First-principles data

| Compound | Case | Functional | Remark | Result |
|---|---|---|---|---|
| H-terminated Si(111) (one H per surface Si atom) | etch step (*Si)SiHCl2 + H2O(g) → *SiH + SiHCl2(OH)(g) (H2O breaking the last Si-Si back bond), A_cell = 1.15 nm² | HSE06-D3(BJ)//r2SCAN+rVV10 with a ωB97M-V cluster correction | r2SCAN+rVV10 missed its lab check on barriers | reaction barrier measured from the adsorbed initial state 1.59 eV; relative TS energy (separated reactants = 0) 1.41 eV; energy barrier for the back reaction from the adsorbed product complex 2.34 eV; overall activation energy (maximum energy rise from any state to any later state, desorption included) 1.59 eV |
| α-cristobalite SiO2(101) with 4.9 single silanols per nm² | reaction O-H* + Si(nPr)(OMe)3 → O-Si(nPr)(OMe)2* + MeOH (first ligand exchange), 1.63 nm² cell | rev-vdW-DF2//r2SCAN+rVV10 | r2SCAN+rVV10 missed its lab check on barriers; a higher saddle may lie on the way | activation energy with respect to the adsorbed reactant 0.99 eV; saddle-point energy relative to the separated reactants -0.01 eV; reverse barrier height with respect to the products in their adsorbed state 1.08 eV |
| amorphous Si3N4 with 4.3 NH2 and 4.3 NH per nm² | reaction hexyne → C6H10* (in which the surface's Si-N bond parts; hexyne = 3-hexyne), 1.16 nm² cell | rev-vdW-DF2//r2SCAN+rVV10 | r2SCAN+rVV10 missed its lab check on barriers; its edge-sharing tetrahedra may be unusually reactive; one patch of a glass that a learned potential made; the adsorbed and transition states count from slightly different forms of the surface; the reference surface relaxed to a lower form; the slab has a lower form; the surface rearranged as it relaxed | energy barrier with respect to the adsorbed state 1.87 eV |
| H-terminated Si(001)-(2×1) under +1.5% biaxial strain | reaction Ge (second layer) + Si (top layer) → Ge (top layer) + Si (second layer) (direct exchange between the top two layers; the two bonded atoms swap places directly, with no adatom or vacancy to help), in-plane supercell area 2.44 nm² | r2SCAN+rVV10 | not checked against measurements; a bare dimer is flat rather than buckled in some state; on this stretched face a flat dimer may be lower | barrier height 3.67 eV; reverse barrier 3.55 eV |